Computed values

CoSi2 (Fm-3m), free-standing 3.99 nm thick (111) film, 39 atomic layers, both faces Si-terminated and cut 0.77 Å above the next Co layer, 300 K, current along [10-1] by PBEsol on rescaled r2SCAN geometries (remark: not checked against measurements) → ballistic Landauer conductance per unit width at μ − E_F = -0.2 eV 41.7 G₀/nm, ballistic Landauer conductance per unit width at μ − E_F = -0.1 eV 39.6 G₀/nm, ballistic Landauer conductance per unit width at μ − E_F = +0.1 eV 36.6 G₀/nm, ballistic Landauer conductance per unit width at μ − E_F = +0.2 eV 34.0 G₀/nm
Ir (Fm-3m), free-standing 1.11 nm thick (111) film, 5 atomic layers, with 7.8 H atoms/nm² adsorbed in an ordered layer on the top face, 300 K, current along [10-1] by PBEsol + non-self-consistent spin-orbit coupling on rescaled r2SCAN geometries (remark: not checked against measurements) → ballistic Landauer conductance per unit width at μ − E_F = -0.2 eV 19.8 G₀/nm, ballistic Landauer conductance per unit width at μ − E_F = -0.1 eV 20.1 G₀/nm, ballistic Landauer conductance per unit width at μ − E_F = +0.1 eV 19.2 G₀/nm, ballistic Landauer conductance per unit width at μ − E_F = +0.2 eV 18.2 G₀/nm
moly disilicide (I4/mmm), isolated 1.81 nm thick (110) slab, thickness: 8 atomic layers, top-side adsorbate: ordered H at 5.6 atoms/nm², temperature: 300 K, transport direction: [1-10] by RPBE on rescaled r2SCAN geometries (remark: not checked against measurements) → ballistic-limit G/W 5.59 G₀/nm, ballistic electrical conductance divided by cross-section area 0.237 ×10¹⁵ S/m², ballistic conductance per unit area normalised by its bulk value 2.05, σ/σ_bulk (same constant τ) 1.70, ballistic conductance relative to the clean film along the same crystal direction 0.824
ruthenium monoaluminide (Pm-3m), isolated 0.78 nm thick (111) slab, 9 atomic layers, Al-terminated on both sides, ordered Cl adlayer of 6.5 atoms/nm² on the top surface, T = 300 K, transport along [1-21] by r2SCAN (remark: not checked against measurements) → ballistic-limit G/W 5.15 G₀/nm, ballistic electrical conductance divided by cross-section area 0.514 ×10¹⁵ S/m², ballistic conductance per unit area normalised by its bulk value 0.376, σ/σ_bulk (same constant τ) 0.225, ballistic conductance relative to the clean film along the same crystal direction 1.03
niobium monoarsenide (I41md), isolated 1.18 nm thick (001) slab, 8 atomic planes, different top and bottom terminations (top: Nb), ordered array of 8.3 O adatoms per nm² on the upper surface, at 300 K, current flow in the better-conducting in-plane ⟨100⟩ direction by RPBE on rescaled r2SCAN geometries (remark: not checked against measurements) → ballistic Landauer conductance per unit width at μ − E_F = -0.2 eV 6.40 G₀/nm, ballistic Landauer conductance per unit width at μ − E_F = -0.1 eV 5.60 G₀/nm, ballistic Landauer conductance per unit width at μ − E_F = +0.1 eV 3.99 G₀/nm, ballistic Landauer conductance per unit width at μ − E_F = +0.2 eV 4.25 G₀/nm
MoP (P-6m2), free-standing 0.8 nm thick (0001) film, 5 atomic layers, both faces Mo-terminated, with 5.5 N atoms/nm² adsorbed in an ordered layer on the top face, 300 K, current along [11-20] by PBEsol on rescaled r2SCAN geometries (remark: not checked against measurements) → ballistic-limit G/W 4.37 G₀/nm, ballistic electrical conductance divided by cross-section area 0.429 ×10¹⁵ S/m², ballistic conductance per unit area normalised by its bulk value 0.683, σ/σ_bulk (same constant τ) 0.251
copper (Fm-3m), isolated 0.72 nm thick (100) slab, thickness: 4 atomic layers, top-side adsorbate: ordered O at 7.8 atoms/nm², temperature: 300 K, transport direction: [001] by RPBE on rescaled r2SCAN geometries (remark: not checked against measurements) → ballistic-limit G/W 6.60 G₀/nm, ballistic electrical conductance divided by cross-section area 0.696 ×10¹⁵ S/m², ballistic conductance per unit area normalised by its bulk value 0.663, σ/σ_bulk (same constant τ) 0.545, ballistic conductance relative to the clean film along the same crystal direction 0.669
titanium disilicide (Fddd), isolated 0.64 nm thick (001) slab, a shortest and c longest, 3 atomic planes, 5.1 ordered H adatoms per nm² on the top side, I ∥ [100] at 300 K by PBEsol on rescaled r2SCAN geometries (remark: not checked against measurements) → ballistic-limit G/W 3.40 G₀/nm, ballistic electrical conductance divided by cross-section area 0.414 ×10¹⁵ S/m², ballistic conductance per unit area normalised by its bulk value 0.616, σ/σ_bulk (same constant τ) 0.320, ballistic conductance relative to the clean film along the same crystal direction 0.666